Calculated properties

| compound | space group | case | theory | remark | result |
|---|---|---|---|---|---|
| Cs-Rb-Hg-Sn compound CsRbHgSn | Amm2 | neutral vacancy on the Hg sublattice (VHg), 32-atom supercell | HSE06 | doubtful | total spin magnetic moment of the cell 0.000 μ_B |
| Sr-Zn compound SrZn$_5$ | P6/mmm | - | HSEsol | - | density of electronic states g(E) within roughly 0.4 eV on either side of the Fermi level 0.324 states/eV per atom |
| calcium ruthenium aluminum oxide Ca$_2$RuAlO$_6$ | Fm$\bar{3}$m | - | r2SCAN+D3(BJ) | not the ground state | mean atomic volume 10.8 Å³/atom |
| GdV4Mn3O12 | Im-3 | - | TM | - | density of electronic states g(E) within roughly 0.4 eV on either side of the Fermi level 0.581 states/eV per atom; spin polarization near E$_F$ 27.75 %; maximum local spin moment 6.804 μ_B |
| Ba$_2$SeH$_2$ | P$\bar{3}$m1 | neutral H interstitial (H$_\text{i}$), 30-atom supercell, elemental reference states | rev-vdW-DF2 | doubtful: it includes the strain energy of another functional's geometry | E$_f$ 1.50 eV |
| Sn2PtSe6 | P-31m | sheet, 4 layers | LDA | - | ionization potential (IP) 6.02 eV |
| lanthanum gold antimonide LaAuSb | P6$_3$/mmc | Cd-for-Sb substitution (CdSb), 1 out of 12 | r2SCAN+D3(BJ)+SOC | doubtful: it includes the strain energy of another functional's geometry | energy of substitution 1.73 eV |
| WReS2Se2 | Cm | sheet, 1 layer | rev-vdW-DF2 | - | density of electronic states g(E) within roughly 0.2 eV on either side of the Fermi level 0.451 states/eV per atom |
| lanthanum platinum arsenide La$_2$PtAs$_2$ | P6$_3$/mmc | - | PBEsol | without LO-TO splitting | highest Γ-point phonon frequency 203 1/cm |
| Ru-Ni-Al compound Ru$_2$NiAl$_2$ | I4mm | (110) slab, 8.3 Å thin film | HSE12 | - | density of electronic states g(E) within roughly 0.2 eV on either side of the Fermi level 0.305 states/eV per atom |
| V-Au compound V$_6$Au | R$\bar{3}$ | (10$\bar{1}$0) slab, 16.1 Å thin film | HSE06 | - | calculated band gap 0.00 eV |
| ZrSn2S6 | P-31m | - | LDA | without LO-TO splitting | highest Γ-point phonon frequency 325 1/cm |